According to MACE-MPA-0 (machine-learned potential), a neutral Li interstitial in CaScCuSe3 (P21/m) (24-atom cell, from the pure elements) has a ΔE_f of -0.56 eV.
According to DFT (LDA), a neutral Li interstitial (Li_i) in orthorhombic CsRbPdS2 (Imm2) (35-atom simulation cell, with respect to the elemental phases) (remark: doubtful: it includes the strain energy of another functional's geometry) has a ΔE_f of 0.16 eV.
According to DFT-HSE06, a neutral vacant Pd site (Va_Pd) in rhombohedral SrCa8Pd6 (R-3) (30-atom simulation cell, with respect to the elemental phases) (remark: doubtful: it includes the strain energy of another functional's geometry) has a ΔE_f of 1.82 eV.
At the DFT-PBEsol level, a neutral vacant Pt site (Va_Pt) (site 2 of 4) in tetragonal Mn2Pt9Sn (P4/mmm) (24-atom simulation cell, with respect to the elemental phases) shows a ΔE_f of 1.75 eV.
According to DFT-PBEsol, a neutral vacant Te site (Va_Te) (site 2 of 3) in monoclinic Zn8S3Se2Te3 (Pm) (32-atom simulation cell, with respect to the elemental phases) has a ΔE_f of 2.88 eV.
At the WC level, a neutral Ag self-interstitial (Ag_i) in orthorhombic Au8AgIn2 (Immm) (33-atom simulation cell, with respect to the elemental phases) (remark: doubtful: it includes the strain energy of another functional's geometry) shows a ΔE_f of -0.44 eV.
At the DFT-PBEsol level, neutral Mo on the P site (Mo_P) in hexagonal CoMoP2 (P63/mmc) (32-atom simulation cell, with respect to the elemental phases) shows a ΔE_f of 3.57 eV.
According to PET-OMAD-S (machine-learned potential), a neutral Al self-interstitial (Al_i) in orthorhombic In2Al (Fddd) (36-atom host supercell, In-rich regime) has a ΔE_f of 0.31 eV.
According to r2SCAN+rVV10, a neutral F self-interstitial (F_i) in trigonal NiRhF6 (P312) (24-atom simulation cell, with respect to the elemental phases) (remark: doubtful: it includes the strain energy of another functional's geometry) has a ΔE_f of 1.36 eV.
At the MACE-MPA-0 (machine-learned potential) level, a neutral vacant Se site (Va_Se) (site 1 of 4) in rhombohedral ordered W0.5Mo0.5Se2 (R3m) (24-atom simulation cell, with respect to the elemental phases) (remark: doubtful: it includes the strain energy of another functional's geometry) shows a ΔE_f of 2.44 eV.
At the DFT-HSE06 level, a neutral Al vacancy in AgAlGeS4 (I-4) (35-atom cell, from the pure elements) (remark: doubtful: it includes the strain energy of another functional's geometry) shows a ΔE_f of 7.66 eV.
According to WC, a neutral vacant Al site (Va_Al) (next to 1 As and 3 P) in trigonal GaAl3P2As2 (P3m1) (32-atom simulation cell, with respect to the elemental phases) (remark: doubtful: it includes the strain energy of another functional's geometry) has a ΔE_f of 4.56 eV.
At the MACE-MPA-0 (machine-learned potential) level, a neutral vacant Zn site (Va_Zn) (site 3 of 3) in monoclinic CdZn3STe3 (Pm) (32-atom simulation cell, with respect to the elemental phases) shows a ΔE_f of 2.15 eV.
According to DFT-PBEsol, a neutral O interstitial in SnGeSiO6 (P312) (27-atom cell, from the pure elements) has a ΔE_f of 3.57 eV.
According to DFT-r2SCAN, a neutral vacant Pt site (Va_Pt) (4-fold site) in tetragonal Ca2RhPt3Si4 (P-4m2) (40-atom simulation cell, with respect to the elemental phases) has a ΔE_f of 2.98 eV.
At the HSE06+D3(BJ) level, a neutral Se vacancy (3-fold site) in Sb4Se3 (R-3m) (28-atom cell, Se-rich) (remark: doubtful: it includes the strain energy of another functional's geometry) shows a ΔE_f of 2.22 eV.